DFT results

When AlCo₂Ir (Immm, #71) is calculated with LDA (remark: doubtful: the average over energy may be far from the value at the Fermi level itself, and can even change the other way), the average DOS within approximately ±0.2 eV of the Fermi level is 1.106 states/eV per atom.